Calculated properties

Task: estimate the HSE06 hybrid DFT result for a neutral Au_In center (next to 3 Ag, 5 Au and 2 In) in monoclinic Au₃Ag₂In₃ (C2/m) (24-site supercell, all Δμ = 0 relative to the elemental phases) (remark: doubtful: it includes the strain energy of another functional's geometry).
Answer: formation energy 0.3 eV

Task: estimate the r2SCAN meta-GGA result for a neutral Ir vacancy in Ta2IrAl3 (P63/mmc) (36-atom cell, from the pure elements).
Answer: formation energy 3.5 eV

Q: What does MS-B86bl give for a neutral V_S center (site 2 of 3) in monoclinic Sc₈P₃S₄ (C2/m) (30-site supercell, all Δμ = 0 relative to the elemental phases) (remark: doubtful: it includes the strain energy of another functional's geometry)?
A: The formation energy is 4.5 eV.

Task: estimate the r2SCAN+rVV10 result for a neutral V_Zr center in monoclinic ZrSnPtS₆ (Cm) (36-site supercell, all Δμ = 0 relative to the elemental phases) (remark: doubtful).
Answer: formation energy 8.3 eV

Task: estimate the r2SCAN meta-GGA result for a neutral V_In center in cubic Ti₃In (Pm-3n) (in the titanium-rich limit, using a cell of 32 atoms).
Answer: formation energy 3.1 eV

Q: What does MACE-MPA-0 (machine-learned potential) give for a neutral V_Mo center (8-fold site) in orthorhombic Ta₄Mo₃Ir (Pmmm) (32-site supercell, all Δμ = 0 relative to the elemental phases)?
A: The formation energy is 3.2 eV.

Task: estimate the r2SCAN+SOC result for a neutral Cd_Ge center in tetragonal SrCd₂Ge₂ (I4/mmm) (25-site supercell, all Δμ = 0 relative to the elemental phases).
Answer: formation energy -0.2 eV

Task: estimate the HSE06 hybrid DFT result for a neutral V_As center in tetragonal Pd₄Cu₃As (I4/mmm) (32-site supercell, all Δμ = 0 relative to the elemental phases) (remark: doubtful: it includes the strain energy of another functional's geometry).
Answer: formation energy 1.6 eV